Crystal  Case  Functional  Remark  Minimum segregation energy over all sites, referenced to an interstitial site in bulk CoSi2 (negative = attractive) [eV]
O interstitial at the CoSi2(111)/3C-SiC(111) coincidence interface with both sides Si-terminated  interfacial solute density of one atom per 1.10 nm², 9:13 surface cells in coincidence at 13.9°, SiC side strained by 1.5% and 1.5%  RPBE  not checked against measurements; an idealized interface, with no sites tried inside the SiC  -1.96